Calculated properties

Q: What does PBEsol give for the (11-20) surface of rhombohedral Ge2STe (R3m) (d_slab = 8.0 Å)?
A: The EA is 4.1 eV.

Task: estimate the PW91 result for a nanosheet of PdNb2Se5S (remark: doubtful: it includes the strain energy of another functional's geometry).
Answer: E_form -0.7 eV per atom

Task: estimate the r2SCAN result for the (010) surface of monoclinic YInB2N4 (Cm) (d_slab = 7.2 Å).
Answer: ionization potential (IP) 4.4 eV

Q: What does r2SCAN give for sinoite (disilicon dinitride oxide)?
A: The calculated widest band gap in the vicinity of the Fermi level is 5.630 eV and the calculated E_LUMO − E_HOMO is 5.630 eV.

Task: estimate the PBEsol result for a substitutional antimony dopant (Sb_Se) in trigonal elemental selenium (doped with 3.7% antimony and biaxially strained by +1.6% in the (0001) plane) (remark: doubtful).
Answer: net spin magnetic moment per cell 0.147 μ_B and highest spin moment of any atom 0.022 μ_B

Q: What does PET-OMat-S (machine-learned potential) give for rhombohedral TiSi4C5 (R3m)?
A: The isotropic shear modulus μ (Hill approximation) is 112.8 GPa, the VRH Young's modulus is 283.2 GPa, the single-crystal elastic constant C11 is 412.4 GPa, the single-crystal elastic constant C12 is 99.08 GPa, the single-crystal elastic constant C13 is 64.75 GPa and the single-crystal elastic constant C33 is 451.7 GPa.

Q: What does HSE06@PBE give for a nanosheet of HfZrSe4?
A: The calculated band gap Eg is 1.2 eV.

Q: What does PBEsol+D3 give for a nanosheet of trigonal In2SeS (P-3m1) (1 layer thick) (remark: doubtful: it includes the strain energy of another functional's geometry)?
A: The E_form is -0.5 eV per atom.

Q: What does LDA give for rhombohedral GeSb2S4 (R3m)?
A: The K0 is 51 GPa.

Task: estimate the r2SCAN result for a neutral vacancy on the oxygen sublattice (V_O) (5-fold site) in monoclinic caesium dihydrogen phosphate (P21/m) (32-site supercell) (remark: doubtful: the cell's symmetry or starting geometry may have kept it from a lower structure).
Answer: calculated widest band gap in the vicinity of the Fermi level 5.486 eV and calculated E_LUMO − E_HOMO 5.486 eV

Task: estimate the PBE result for a nanosheet of monoclinic HfTiS4 (P2/m) (1 layer thick).
Answer: ionization potential (IP) 6.0 eV

Q: What does PBE+D3(BJ) give for a sheet of WSTe (P63mc) (2 layers) (remark: doubtful)?
A: The ionization potential (IP) is 3.1 eV.

Task: estimate the SevenNet-l3i5 (machine-learned potential) result for a nanosheet of Cr2BrCl5.
Answer: E_form -1.1 eV per atom

Q: What does r2SCAN give for the (010) surface of monoclinic HfMoO5 (Cm) (d_slab = 5.7 Å)?
A: The surface energy per unit area is 0.4 J/m².

Q: What does SCAN give for orthorhombic Zr2TiWSi8 (C222)?
A: The electronic density of states near the Fermi level (within about 0.4 eV) is 0.290 states/eV per atom.

Task: estimate the PBEsol result for the (100) surface of tetragonal LaYV2O8 (I-4m2) (d_slab = 10.9 Å).
Answer: average nearest-neighbor distance 1.809 Å, z_max − z_min of the slab's atomic positions 9.826 Å and separation of the closest pair of atoms 1.655 Å

Q: What does PBE give for the (110) surface of orthorhombic CdPdO2 (Pmna) (d_slab = 3.5 Å)?
A: The ionization potential (IP) is 5.5 eV.

Task: estimate the PBE result for orthorhombic CoNiSi2 (Pmc21).
Answer: V/N 12 Å^3/atom

Q: What does PET-MAD-S 1.6+D3(BJ) (machine-learned potential) give for monoclinic Sc5GaN6 (C2/m)?
A: The E_form is -2.0 eV per atom.

Q: What does HSE03 give for gallium on the platinum site (Ga_Pt) (next to 3 S and 3 Se) in a sheet of Pt4S4TeSe3 (8.33% Ga-doped) (remark: doubtful: the k-mesh, or the interpolation on it, may be too coarse)?
A: The highest spin moment of any atom is 0.081 μ_B.

Q: What does PW91 give for a nanosheet of 1T-TiSSe (2L)?
A: The electronic density of states near the Fermi level (within about 0.2 eV) is 0.228 states/eV per atom.

Task: estimate the LDA result for the (010) surface of monoclinic SnGeTe2 (Cm) (d_slab = 8.5 Å).
Answer: z_max − z_min of the slab's atomic positions 6.595 Å and separation of the closest pair of atoms 2.752 Å

Task: estimate the PBE result for the (11-20) surface of δ-WN (P-6m2) (7.1 Å film) (remark: doubtful: it includes the strain energy of another functional's geometry).
Answer: surface energy per unit area 1.8 J/m²

Task: estimate the r2SCAN+D3(BJ) result for the (010) surface of orthorhombic In2GaAs2Sb (Imm2) (d_slab = 6.4 Å) (remark: doubtful: it includes the strain energy of another functional's geometry).
Answer: surface energy per unit area 0.7 J/m²

Task: estimate the PBE+SOC result for a (100)-oriented film of elemental tin (≈12-Å-thick layer).
Answer: calculated band gap Eg 0.0 eV

Task: estimate the LDA result for the (001) surface of C49 titanium disilicide (Cmcm) (d_slab = 7.2 Å) (remark: doubtful).
Answer: electronic density of states near the Fermi level (within about 0.2 eV) 0.463 states/eV per atom

Task: estimate the GFN1-xTB (tight binding) result for monoclinic GeCSi10 (Cm).
Answer: V/N 20 Å^3/atom

Q: What does PET-OMat-S (machine-learned potential) give for a neutral vacancy on the silicon sublattice (V_Si) (next to 3 Ge and 1 Si) in trigonal GeSi3 (P3m1) (in-plane strain: -1.5% biaxial, plane: (0001), cell size: 36 atoms, μ_Si at the Si-rich limit)?
A: The E_form is 2.6 eV.

Q: What does PBEsol give for a neutral vacancy on the gallium sublattice (V_Ga) in trigonal GaAl2Sb3 (P3m1) (24-site supercell)?
A: The calculated widest band gap in the vicinity of the Fermi level is 0.540 eV and the calculated E_LUMO − E_HOMO is 0.000 eV.

Q: What does LDA give for the (100) surface of monoclinic TaAsP (C2/m) (d_slab = 15.9 Å)?
A: The WF is 5.0 eV.

Task: estimate the LDA result for a nanosheet of trigonal titanium disulphide (P-3m1) (5L).
Answer: electronic density of states near the Fermi level (within about 0.2 eV) 0.211 states/eV per atom

Q: What does HSE06@PBE give for the (10-10) surface of wurtzite MgTe (P63mc) (4.0 Å film)?
A: The calculated band gap Eg is 3.6 eV.
As measured, bulk MgTe (β, wurtzite, P63mc) has a band gap of 3.49 eV (direct).